First-principles data

- CCOH_ads on ruthenium (10-15): RPBE//rev-vdW-DF2 (remark: the same calculation in rev-vdW-DF2 missed its lab check) reaction energy to form it from the gases CH4, H2O and H2 2.79 eV
- CH2CH on Si-terminated C54-TiSi2(111): optB88-vdW//rev-vdW-DF2 (remark: the same calculation in rev-vdW-DF2 missed its lab check) formation energy (reference species: CH4(g), H2(g)) 1.77 eV
- interstitial hydrogen in amorphous In2O3, site mean, EF set to the CBM, μ = ½E(H2): hybrid DFT (HSE06) (remark: a learned potential made the glass; not checked against measurements; some of its traps are shallow in r2SCAN, and may ionise in a larger cell) E_f (q = -1) 0.84 eV
- adsorbed CH2CC on Al-terminated θ-CuAl2(001): RPBE//rev-vdW-DF2 (remark: the same calculation in rev-vdW-DF2 missed its lab check; the surface itself rearranges) formation energy (reference species: CH4(g), H2(g)) 4.55 eV